First-principles data

Task: estimate the LAK on r²SCAN geometries result for an O atom (bonded to 2 In, 1 Ga and 1 Zn; to 2 In and 1 Ga without the defect; 3.61 Å from the defect) at interstitial H (charge -1; as a hydroxyl; nearest metals In at 2.3 Å, In at 2.5 Å, Zn at 2.5 Å, In at 2.6 Å and In at 2.8 Å) in amorphous oxide with a metal composition of In:Ga:Zn = 4:2:3 (remark: such values missed their lab check; a learned potential made the glass; metals trap two of the electrons, and in HSE06 such forms are almost never as stable as charge +1).
Answer: ¹⁷O quadrupole coupling C_Q (eQV_zz/h) 2.40 MHz

Task: estimate the DFT (r2SCAN) result for an O atom (bonded to 4 In; 3.05 Å from the defect) at an O vacancy (charge +2; the missing O was bonded to 3 In and 1 Ga; nearest metals In at 2.2 Å, Ga at 2.2 Å, In at 2.4 Å, In at 2.7 Å and Zn at 3.0 Å) in amorphous oxide with a metal composition of In:Ga:Zn = 4:1:1 (remark: such values missed their lab check; a learned potential made the glass; includes a lasting rearrangement of the glass).
Answer: ¹⁷O quadrupole coupling C_Q (eQV_zz/h) 3.61 MHz and quadrupolar asymmetry 0.79

Task: estimate the LAK on r²SCAN geometries result for an O atom (bonded to 3 Ga and 1 Zn; 2.14 Å from the defect) at an O vacancy holding two H (charge 0; as two H on metals; the missing O was bonded to 3 Ga; nearest metals Ga at 1.6 Å, Ga at 2.0 Å, Ga at 2.1 Å, Ga at 3.5 Å and Ga at 3.5 Å) in amorphous gallium-zinc oxide (5:1 Ga:Zn) (remark: such values missed their lab check; a learned potential made the glass).
Answer: ¹⁷O quadrupole coupling C_Q (eQV_zz/h) 2.03 MHz

Task: estimate the LAK on r²SCAN geometries result for an O atom (bonded to 2 Ga and 1 Zn at 1.82 to 2.03 Å) in low-density amorphous InGaZnO4 (5.24 g/cm³) (pristine, quenched model 3) (remark: such values missed their lab check; a learned potential made the glass).
Answer: ¹⁷O quadrupole coupling C_Q (eQV_zz/h) 3.75 MHz

Q: What does HSE06 on r²SCAN geometries give for an O atom (bonded to 2 In and 1 Ga; 3.93 Å from the defect) at an O vacancy holding two H (charge +2; as one H on metal and a hydroxyl; the missing O was bonded to 1 In and 2 Ga; nearest metals Ga at 1.8 Å, In at 2.1 Å, Ga at 2.2 Å, In at 3.3 Å and Ga at 3.6 Å) in amorphous In-Ga oxide (In:Ga = 1:2) (remark: such values missed their lab check; a learned potential made the glass; the structure isn't a minimum in HSE06)?
A: The ¹⁷O quadrupole coupling C_Q (eQV_zz/h) is 6.31 MHz.

Q: What does HSE06 on r²SCAN geometries give for an O atom (bonded to 3 In and 1 Zn; 2.99 Å from the defect) at interstitial H (charge -1; as a hydroxyl; nearest metals Ga at 2.3 Å, Zn at 2.5 Å, Ga at 2.6 Å, In at 2.8 Å and In at 2.8 Å) in amorphous oxide with a metal composition of In:Ga:Zn = 3:2:1 (remark: such values missed their lab check; a learned potential made the glass; metals trap two of the electrons, and in HSE06 such forms are almost never as stable as charge +1; includes a lasting rearrangement of the glass)?
A: The ¹⁷O quadrupole coupling C_Q (eQV_zz/h) is -3.09 MHz.

Q: What does DFT (r2SCAN) give for an O atom (bonded to 1 In, 1 Ga and 2 Zn; to 1 Ga and 3 Zn without the defect; 3.07 Å from the defect) at an O vacancy holding two H (charge 0; as two H on metals; the missing O was bonded to 2 In and 2 Zn; nearest metals Zn at 2.1 Å, Zn at 2.2 Å, In at 2.2 Å, In at 2.5 Å and Zn at 3.5 Å) in amorphous oxide with a metal composition of In:Ga:Zn = 1:1:2 (remark: such values missed their lab check; a learned potential made the glass)?
A: The ¹⁷O quadrupole coupling C_Q (eQV_zz/h) is -2.58 MHz and the quadrupolar asymmetry is 0.29.

Task: estimate the LAK on r²SCAN geometries result for an O atom (bonded to 2 In and 1 Ga; to 2 In, 1 Ga and 1 Zn without the defect; 2.76 Å from the defect) at an O vacancy (charge 0; the missing O was bonded to 3 In and 1 Ga; nearest metals Ga at 1.8 Å, In at 2.0 Å, In at 2.4 Å, In at 2.5 Å and Ga at 3.5 Å) in amorphous oxide with a metal composition of In:Ga:Zn = 2:1:2 (remark: such values missed their lab check; a learned potential made the glass).
Answer: ¹⁷O quadrupole coupling C_Q (eQV_zz/h) 3.29 MHz

Q: What does LAK on r²SCAN geometries give for an O atom (bonded to 4 Zn at 1.92 to 2.03 Å) in amorphous gallium-zinc oxide (1:5 Ga:Zn) (pristine, quenched model 1) (remark: such values missed their lab check; a learned potential made the glass)?
A: The ¹⁷O quadrupole coupling C_Q (eQV_zz/h) is 1.40 MHz.

Q: What does DFT (r2SCAN) give for an O atom (bonded to 3 In; 3.10 Å from the defect) (the lower in coupling of 2 such) at an O vacancy holding one H (charge +1; as H on metal; the missing O was bonded to 3 In; nearest metals In at 2.1 Å, In at 2.3 Å, In at 3.1 Å, In at 3.7 Å and In at 3.9 Å) in amorphous In2O3 (a-In2O3) (remark: such values missed their lab check; a learned potential made the glass; includes a lasting rearrangement of the glass)?
A: The ¹⁷O quadrupole coupling C_Q (eQV_zz/h) is -4.58 MHz and the quadrupolar asymmetry is 0.85.

Task: estimate the HSE06 on r²SCAN geometries result for an O atom (bonded to 1 In, 1 Ga and 1 Zn; to 2 In, 1 Ga and 1 Zn without the defect; 1.43 Å from the defect) at interstitial H (charge -1; as a hydroxyl; nearest metals Ga at 2.4 Å, Ga at 2.4 Å, In at 2.6 Å, In at 2.6 Å and Ga at 3.0 Å) in amorphous In-Ga-Zn oxide (In:Ga:Zn = 1:3:2) (remark: such values missed their lab check; a learned potential made the glass; it may ionize in a larger cell; metals trap two of the electrons, and in HSE06 such forms are almost never as stable as charge +1).
Answer: ¹⁷O quadrupole coupling C_Q (eQV_zz/h) -2.06 MHz

Task: estimate the DFT (r2SCAN) result for an O atom (bonded to 3 In and 1 Zn; 3.09 Å from the defect) at an O vacancy holding one H (charge -1; as H on metal; the missing O was bonded to 2 In and 2 Zn; nearest metals Zn at 1.9 Å, Zn at 2.0 Å, In at 2.2 Å, In at 2.4 Å and Zn at 3.3 Å) in amorphous In-Zn oxide (In:Zn = 1:2) (remark: such values missed their lab check; a learned potential made the glass; it may ionize in a larger cell; metals trap two of the electrons, and in HSE06 such forms are almost never as stable as charge +1; the sign means little, as η is near 1).
Answer: ¹⁷O quadrupole coupling C_Q (eQV_zz/h) -1.88 MHz and quadrupolar asymmetry 0.92

Q: What does LAK on r²SCAN geometries give for an O atom (of a hydroxyl; neighbours In at 2.24 Å (which has 5 O), In at 2.31 Å (5 O), In at 2.52 Å (6 O); H at 0.971 Å; 0.97 Å from the defect) at interstitial H (charge -1; as a hydroxyl; nearest metals In at 2.7 Å, In at 2.7 Å, In at 2.9 Å, In at 3.1 Å and Zn at 3.1 Å) in amorphous indium-zinc oxide (1:1 In:Zn) (remark: such values missed their lab check; a learned potential made the glass; it may ionize in a larger cell; metals trap two of the electrons, and in HSE06 such forms are almost never as stable as charge +1; includes a lasting rearrangement of the glass)?
A: The ¹⁷O quadrupole coupling C_Q (eQV_zz/h) is -6.06 MHz and the quadrupolar asymmetry is 0.54.

Q: What does DFT (r2SCAN) give for an O atom (bonded to 3 Ga; 3.07 Å from the defect) at interstitial H (charge -1; as a hydroxyl; nearest metals Ga at 2.5 Å, Ga at 2.6 Å, Ga at 2.6 Å, Ga at 2.7 Å and Ga at 3.0 Å) in amorphous Ga2O3 (a-Ga2O3) (remark: such values missed their lab check; a learned potential made the glass; metals trap two of the electrons, and in HSE06 such forms are almost never as stable as charge +1)?
A: The ¹⁷O quadrupole coupling C_Q (eQV_zz/h) is 5.30 MHz and the quadrupolar asymmetry is 0.34.

Task: estimate the DFT (r2SCAN) result for an O atom (bonded to 1 In and 2 Ga; to 2 In and 2 Ga without the defect; 3.61 Å from the defect) at an O vacancy (charge +2; the missing O was bonded to 2 In and 1 Ga; nearest metals In at 2.3 Å, Ga at 2.4 Å, In at 2.4 Å, In at 2.7 Å and Ga at 3.5 Å) in amorphous oxide with a metal composition of In:Ga:Zn = 2:1:1 (remark: such values missed their lab check; a learned potential made the glass; includes a lasting rearrangement of the glass).
Answer: ¹⁷O quadrupole coupling C_Q (eQV_zz/h) -3.49 MHz and quadrupolar asymmetry 0.72

Q: What does LAK on r²SCAN geometries give for an O atom (bonded to 1 In and 3 Zn; 3.26 Å from the defect) at an O vacancy (charge +2; the missing O was bonded to 1 In and 3 Zn; nearest metals Zn at 2.0 Å, In at 2.3 Å, Zn at 2.4 Å, Zn at 2.5 Å and In at 3.6 Å) in amorphous oxide with a metal composition of In:Ga:Zn = 5:1:6 (remark: such values missed their lab check; a learned potential made the glass)?
A: The ¹⁷O quadrupole coupling C_Q (eQV_zz/h) is 2.37 MHz.